According to ωB97M-V//ωB97X-D3(BJ), the gas-phase ion-pair formation e⁻ + AlMe2(NEtMe) → AlMe2⁻ + NEtMe⁺ (rearranged) + e⁻ (remark: not checked against measurements) has an E$_{th}$ (thermochemical, 0 K) of 8.38 eV.

According to LAK on r2SCAN geometries, a Zn atom (bonded to 4 O; 3.72 Å from the defect) at interstitial H (charge -1; as a hydroxyl; nearest metals In at 2.7 Å, In at 2.7 Å, In at 2.9 Å, In at 3.1 Å and Zn at 3.1 Å) in a-In-Zn-O (cation ratio In:Zn = 1:1) (remark: such values missed their lab check; a learned potential made the glass; it may ionize in a larger cell; metals trap two of the electrons, and in HSE06 such forms are almost never as stable as charge +1; includes a lasting rearrangement of the glass) has a ⁶⁷Zn quadrupolar coupling constant C_Q of 19.5 MHz.

According to harmonic transition-state theory on optB88-vdW//rev-vdW-DF2, the reaction CO* → C* + O* on Si-terminated C49-TiSi2(021) (axes a < c < b) (remark: the same calculation in rev-vdW-DF2 missed its lab check on barriers) has a log10 of the forward rate constant in s⁻¹ at 200 °C of 3.9, a log10 of the forward rate constant in s⁻¹ at 300 °C of 5.3, a log10 of the forward rate constant in s⁻¹ at 400 °C of 6.3, a log10 of the site-normalized backward rate constant in s⁻¹ at unit coverages, 300 °C of -9.4 and a log10 of the fraction of gas-phase collisions with the surface that lead to reaction at 300 °C of -1.4.

According to r2SCAN+rVV10, the reaction CH3* + H* → CH4(g) (recombinative desorption) at two neighbouring rebonded atoms at a step's foot (Ge-CH3 and Ge-H) on otherwise H-covered Si(001)-2×1 with rebonded SB steps (4.73 nm² cell) (remark: this method missed its lab check on barriers; a state with two lone dangling bonds may have a lower, spin-polarized form) has a forward activation energy of 2.47 eV and an activation energy of the reverse reaction starting from the adsorbed products of 1.28 eV.

At the transition-state theory on ωB97M-V//r2SCAN+rVV10 level, TiBr4 adsorbed on a-Si$_{3}$N$_{4}$ with an areal density of 4.3 per nm² for NH$_{2}$ and 4.3 per nm² for NH (1.16 nm² supercell) (remark: not checked against measurements; includes a surface proton's move; one patch of a glass that a learned potential made; the slab has a lower form) shows an Arrhenius E$_{des}$ for intact molecular desorption at 250 °C of 1.81 eV, a log10 k$_{des}$ (k$_{des}$ in s⁻¹) for desorption of the intact molecule at 150 °C of -3.8, a log10 k$_{des}$ (k$_{des}$ in s⁻¹) for desorption of the intact molecule at 250 °C of 0.3, a log10 k$_{des}$ (k$_{des}$ in s⁻¹) for desorption of the intact molecule at 350 °C of 3.1 and a log10 k$_{des}$ (k$_{des}$ in s⁻¹) for desorption of the intact molecule at 450 °C of 5.1.

At the TASK level, oxygen interstitial close to the amorphous SiO$_{2}$/amorphous InGaZnO$_{4}$ interface (1.7 Å into the amorphous InGaZnO4 from interface 2, bonded to 1 O at charge +2, bonded to 1 Ga + 1 In + 1 Zn at charge -2) (remark: one site in one model; the glass itself may hold the carrier; the same calculation in HSE06 missed its lab check) shows an ε(+1/0) − E$_{VBM}$, a-InGaZnO$_{4}$ of 0.23 eV.

At the HSE06 on r2SCAN geometries level, an In atom (neighbours O at 2.15, 2.16, 2.17 and 2.23 Å; nearest metal Zn at 2.95 Å; 1.94 Å from the defect) with the most spin in its sphere at an O vacancy (charge +1; the missing O was bonded to 4 In; nearest metals In at 1.9 Å, In at 2.1 Å, In at 2.4 Å, In at 2.9 Å and In at 3.7 Å) in a-In-Zn-O (cation ratio In:Zn = 5:1) (remark: a learned potential made the glass; it may ionize in a larger cell; this form is never the stable one in HSE06) shows a s-projected atomic spin population (PAW sphere) of 0.117 electrons, a p-orbital spin population in the atom's PAW sphere of 0.060 electrons and a local d spin magnetization in the PAW sphere of 0.008 electrons.

At the PBE0-D3(BJ)//ωB97X-D3(BJ) level, gaseous InH2(NMe2) (name: (dimethylamido)dihydridoindium) (remark: not checked against measurements) shows a vertical ionization energy of 7.73 eV, an ionization energy (adiabatic) of 7.25 eV, an EA (adiabatic) of 0.47 eV and an anion vertical detachment energy of 1.15 eV.